The band of the O-H stretch of hydrogen-bonded OH bonded to Ru and Si (one mode per cell) at the reacting site after the step O-Ru(C5H5)(CO)2* + H2O → O-Ru(OH)(CO)2* + CpH (earlier: RuCpEt(CO)2 binds at O-H and loses Et as C2H6) on Q³ α-cristobalite SiO2(101) surface (4.9 SiOH nm⁻²) (1.6 nm² supercell) was studied in r2SCAN+rVV10 (remark: such values missed their lab check in r2SCAN+rVV10; the product may have lower forms; rough for a hydrogen-bonded group), where its anharmonic wavenumber (Morse estimate) equals 3394 cm-1.
a 180° wall with an (010) wall plane in the polar o-phase (Pca2_1) of Hf0.375Zr0.625O2 (opposite tetragonal pattern on the two sides, polar layers in registry, local Pbca structure, one random alloy configuration, 168-site supercell) was studied in HSE06 on r2SCAN+rVV10 geometries (remark: not checked against measurements), where its wall energy equals -9 mJ/m².